Simulation summary

| crystal | space group | theory | volume per atom [A^3/atom] |
|---|---|---|---|
| NaPrTiO4 | P4/nmm | r2SCAN | 13.0 |
| C<sub>2</sub>InTi<sub>3</sub> MAX phase | - | r2SCAN | 13.4 |
| V36CrRh17C18 | P-6m2 | r2SCAN | 11.4 |
| AgRbS<sub>3</sub>Zr | P2<sub>1</sub>/m | r2SCAN | 24.9 |
| CrIn<sub>3</sub>O<sub>6</sub> | Ia-3 | r2SCAN+U+rVV10 | 12.2 |
| AsO<sub>64</sub>Si<sub>31</sub> | C2 | r2SCAN | 14.4 |
| Ag<sub>8</sub>Ga<sub>7</sub>InS<sub>32</sub>Zn<sub>16</sub> | I-42m | r2SCANh | 20.7 |
| La<sub>4</sub>NiSn<sub>8</sub> | Pmm2 | r2SCAN+rVV10 | 27.7 |